Simulation summary

monoclinic ordered In$_{0.625}$Ga$_{0.125}$Al$_{0.25}$P$_{0.75}$Sb$_{0.25}$ (No. 6) by PBEsol => V/N 25.4 A^3/atom
tetragonal Fe1 Ni3 Pt4 (No. 115), Fe$_{Ni}^{0}$ defect (next to 4 Ni and 8 Pt), supercell size: 32 atoms by LDA => density of states N(E) averaged over approximately E$_{F}$ ± 0.4 eV 1.287 states/eV per atom, electron spin polarization in an energy window around E$_{F}$ -22.25 %, total spin moment per cell 24.86 Bohr magnetons, largest local spin magnetic moment μ$_{spin}$ 2.796 Bohr magnetons
Ga1 Se1, Pb$_{Ga}$ defect in a sheet, +2% in-plane biaxial strain, 1 in 18 substituted by PBEsol (remark: doubtful: the moment doesn't fit the electron count, so bands are partly filled on this k-mesh) => total spin moment per cell 0.500 Bohr magnetons, largest local spin magnetic moment μ$_{spin}$ 0.061 Bohr magnetons
Ti2CN (P4/mmm), neutral C vacancy, 32-atom cell by PBE => density of states N(E) averaged over approximately E$_{F}$ ± 0.4 eV 0.331 states/eV per atom